First-principles data

(2×2)-O/Ru(0001) (0.25 ML, hcp hollow), O atom (bonded to C, and to Ru of the surface; one of 3 alike) of intact adsorbed tricarbonyl(1,3-cyclohexadiene)ruthenium, at a coverage of 0.99/nm²; r2SCAN ΔSCF on r2SCAN+rVV10 geometries (remark: its lab check passed, but had no case like this); core-level O 1s binding energy (from the Fermi level, calibrated to one measured line): 531.07 eV
pristine Mo(110), reaction Ru(tmm)(CO)3 → Ru(tmm)(CO)3* (between the inhibitors; Ru(tmm)(CO)3 = tricarbonyl(trimethylenemethane)ruthenium) at a full inhibitor layer of bis(dimethylamino)dimethylsilane (bound by SiMe2(NMe2)2 → SiC6H17N2* + ½ H2; 2.0 per nm²), in-plane cell area 1.54 nm², pressure of the gas 10 Pa; transition-state theory on r2SCAN+rVV10 (remark: not checked against measurements; from a constrained structure, not a true saddle; the inhibitors move aside, over an unknown barrier; the top may be a constrained point on the way into the layer; with estimated vibrations); log10 of the net rate per site in s⁻¹, ignoring competing reactions (150 °C): 1.7; log10 of the net rate per site in s⁻¹, ignoring competing reactions (250 °C): 0.8; log10 of the net rate per site in s⁻¹, ignoring competing reactions (350 °C): 0.3
amorphous InGaZnO4 with 6.9 OH per 100 Å² of surface, bis(ethylcyclopentadienyl)ruthenium adsorbed, slab cell with a surface area of 1.16 nm²; r2SCAN+rVV10 (remark: not checked against measurements; crowded by its periodic images; one patch of a glass that a learned potential made; the slab has a lower form); molecular adsorption energy (negative if bound): -1.30 eV
Hf(NEtMe)4 adsorbed on hydroxylated bixbyite Y2O3(111), with 3.1 bridging OH per nm², coverage 0.52 per nm², intact; r2SCAN+rVV10 (remark: not checked against measurements; at best metastable, as a reacted form is lower in r2SCAN+rVV10; a bond of the surface opens); adsorption energy (negative if bound): -2.23 eV
zinc-blende AlP [No. 216], Ru replacing Al (Ru_Al); DD-RSH-CAM; distance from the Ru atom to its nearest neighbour, P (charge +1): 2.27 Å; displacement of the Ru atom from the lattice site (charge +1): 0.05 Å; distance from the Ru atom to its nearest neighbour, P (charge 0): 2.29 Å; displacement of the Ru atom from the lattice site (charge 0): 0.07 Å; distance from the Ru atom to its nearest neighbour, P (charge -1): 2.30 Å; displacement of the Ru atom from the lattice site (charge -1): 0.02 Å
tetragonal P42/nmc Hf0.5Zr0.5O2 with Y substituting 12.5% of the cation sites and charge-compensating vacancies on 3.12% of the O sites, on a (111) polar-phase template at 0% epitaxial strain, in its own energetically favored orientation, one Hf14Zr14Y4O62 quasirandom configuration; r2SCAN+rVV10 (remark: the tetragonal cell is distorted, and is tetragonal only on average); volume per cation site: 33.86 Å³; mean in-plane stress (positive if tensile): 1.1 GPa
gas-phase dissociative electron attachment e⁻ + GaMe2(StBu) → GaMe(StBu)⁻ + CH3; ωB97M-V//ωB97X-D3(BJ) (remark: not checked against measurements); thermochemical threshold energy at 0 K: 1.49 eV
an O vacancy near the interface of SiO2 on GaN(1-100), 0.7 Å into the amorphous SiO2 from interface 2, at a site bonded to 1 Ga + 1 Si; TASK (remark: one site in one model; shallow levels aren't counted); stable charge with the Fermi level at the VBM of GaN: 2 e; stable charge with the Fermi level at the CBM of GaN: 0.00 e
δ′-NTi2, at the r2SCAN equilibrium geometry; r2SCAN + Boltzmann transport with a constant relaxation time (remark: this method missed its lab check on Hall coefficients for a constant mean free path; the mean Hall coefficient's sign depends on the scattering that is assumed); ordinary weak-field Hall coefficient at 295 K (negative if electron-like) (field along a): -1.07 ×10⁻¹⁰ m³/C; ordinary weak-field Hall coefficient at 295 K (negative if electron-like) (field along c): 0.220 ×10⁻¹⁰ m³/C; ordinary weak-field Hall coefficient at 295 K (negative if electron-like) (averaged over directions): -0.642 ×10⁻¹⁰ m³/C
single Sr atom on free-standing monolayer 1H-MoS2 with a single Mo vacancy; RPBE on r2SCAN+rVV10 geometries (remark: not checked against measurements; leaving the opening costs more); barrier to pass through the sheet from where it lands: 1.10 eV
hydroxylated (101) face of α-cristobalite SiO2 with 4.9 OH nm⁻² present as single silanols, band of the antisymmetric deformation of CH3 bonded to C (mixed with the antisymmetric deformation of CH3 bonded to O; 2 modes per cell) at the reacting site after the step O-H* + Si(nPr)(OMe)3 → O-Si(nPr)(OMe)2* + MeOH, A_cell = 1.6 nm²; DFT (PBEsol) (remark: not checked against measurements; the product may have lower forms); infrared intensity (per cell, field normal to the surface): 11 km/mol
SiO2/Si(001), O atom (bonded to 1 P at 1.61 Å and 1 Si at 1.61 Å with an angle of 173°; bonded to the added P; 3.8 Å into the amorphous SiO2 from the interface) at a Si dangling bond (backed by three O) with P in place of the Si (charge 0; 3.1 Å into the amorphous SiO2 from the interface) in a stack; r2SCAN ΔSCF on HSE06 geometries (remark: atoms' shifts narrowly missed their lab check; one small model of the interface); core-level O 1s binding-energy shift (relative to the same atom without the defect): 0.02 eV